[DFT-r2SCAN] AlB3N4 (P-43m): formation energy from the elements = -1.08 eV/atom
[r2SCAN+rVV10] ScAlMo2Sb2O12 (Cmmm): formation energy from the elements = -2.36 eV/atom
[r2SCAN+rVV10] orthorhombic P3O7 (Pnma, No. 62): formation energy from the elements = -2.11 eV/atom
[DFT-r2SCAN] triclinic Li6LaAs3 (P1, No. 1): formation energy from the elements = -0.96 eV/atom